First-principles data

Q: What does r2SCAN+rVV10 give for PbBi2S4 [Pnma]?
A: The elastic constant C11 is 38.3 GPa, the elastic constant C12 is 30.0 GPa, the elastic constant C13 is 3.1 GPa, the elastic constant C22 is 99.2 GPa, the elastic constant C23 is 44.4 GPa and the elastic constant C33 is 77.7 GPa.

Task: estimate the r²SCAN result for Ga₂Cu₃Pd₄ [#164].
Answer: elastic constant C11 276 GPa, elastic constant C12 140 GPa, elastic constant C13 107 GPa, elastic constant C33 280 GPa, elastic constant C44 48.1 GPa and elastic constant C14 -33.7 GPa

Task: estimate the r²SCAN result for InNbCo₂ [#225].
Answer: elastic constant C11 271 GPa, elastic constant C12 138 GPa and elastic constant C44 116 GPa

Task: estimate the r²SCAN result for Ga₇Pd₄Ca₃ [#12].
Answer: elastic constant C11 135 GPa, elastic constant C12 58.0 GPa, elastic constant C13 61.9 GPa, elastic constant C22 134 GPa, elastic constant C23 71.5 GPa and elastic constant C33 117 GPa